When Dy12Ge2Si10O41 [No. 12] is calculated with r²SCAN, the mass density is 5.83 g/cc. We ran r²SCAN on LuMgNi4 [No. 216] and found that its shear modulus G is 69 GPa and its Young modulus is 178 GPa. We ran HSE on PtV5F24 [No. 2] and found that its computed E_g^SOC is 2.98 eV. When MoOsC [No. 58] (face: (1 0 0)) is calculated with r²SCAN, with faces that a learned potential relaxed and DFT didn't, the E_f (5 nm NP, from slabs relaxed by MLIP, not DFT) is 0.368 eV/atom. When NaGdPd14S16 [C2] is calculated with r²SCAN, the mass density is 6.33 g/cc, the decomposition energy (negative if stable) is 63 meV per atom and the E_coh is 4.04 eV/atom. When In at the Sn position (In_Sn) in RhSnCl5 [No. 4] is calculated with r²SCAN+rVV10, against HSE06's band edges (remark: relaxed again to a volume 9% smaller than its try's), the donor CTL below the CB minimum is 1.44 eV, the acceptor level position above E_v is 1.79 eV, the depth of the deepest CTL from the closest band edge is 1.44 eV, the acceptor-related photoluminescence band maximum ħω_max is 1.53 eV and the defect capture barrier E_b (classical) is 2.89 eV. We ran the study of doping limits (r²SCAN, against HSE06's band edges) on Ba2Sb2O7 [Imma] and found that its p-type pinning energy relative to the VBM is 0.95 eV and its depth of the n-type pinning level below the bottom of the conduction band is -0.70 eV. We ran r²SCAN+rVV10 on MgB2N2 [No. 166] and found that its bulk modulus B is 262 GPa. When RbRhS2 [No. 166] is calculated with r²SCAN+rVV10, the magnetic moment per atom is 0.0 μB/atom. We ran r²SCAN on Zr2Nb2Mn3Fe3Si2 [No. 187] and found that its computed bandgap energy is 0.0 eV. We ran r²SCAN+rVV10 on Sr2MgCdAs2Te [No. 160] and found that its mass density is 4.94 g/cc, its decomposition energy (negative if stable) is 9 meV per atom and its E_coh is 3.51 eV/atom. We ran r²SCAN+rVV10 on Cd6ZnSb2Te4 [C2/c] and found that its ΔE_ads(H2O) with the XC functional of this run is -0.69 eV. When NaY15In15AsO48 [P1] is calculated with HSE, the mass density is 6.38 g/cc and the decomposition energy (negative if stable) is 76 meV per atom. When CsBe2ScAl6V2O18 [No. 166] is calculated with r²SCAN, the crystal elongation from the Wulff construction is 1, the flatness of the equilibrium crystal shape is 3.62, the Wulff area ratio A_{hkl}/A_total for the dominant form is 63 %, the area-averaged γ of the equilibrium crystal shape (ECS) is 0.40 J/m², the ΔE_f (5 nm particle) is -2.974 eV/atom and the sphericity Ψ of the equilibrium particle shape is 0.66. We ran r²SCAN+rVV10 on SrBe4SnO7 [No. 186] and found that its heat of formation is -2.9 eV/atom. When Sc7W3O20 [Cmmm] is calculated with r²SCAN+U, the heat of formation is -3.2 eV/atom. We ran r²SCAN on Ti3ZnGa8 [No. 123] and found that its heat of formation is -0.4 eV/atom. We ran GGA-PBEsol on the Nb4N5 (310) surface [No. 87] and found that its γ_surf is 1.5 J/m². We ran r²SCAN on WMo2B2 [No. 59] and found that its magnetic moment per atom is 0.0 μB/atom. We ran HSE on PtGe2O6 [No. 14] and found that its computed bandgap energy is 3.3 eV. When cesium monosilicide [No. 15] is calculated with an optimally tuned hybrid with spin-orbit coupling, the computed bandgap energy is 2.5 eV. We ran r²SCAN+rVV10 on HgTiO3 [R3c] and found that its heat of formation is -2.2 eV/atom. We ran r²SCAN+U on the CuMnO3 (001) surface [No. 2] (on: cation) and found that its E_ad of CO on a metal(loid) cation is -0.59 eV. When Pt10As3Te17 [No. 2] is calculated with r²SCAN, the bulk modulus B is 45 GPa.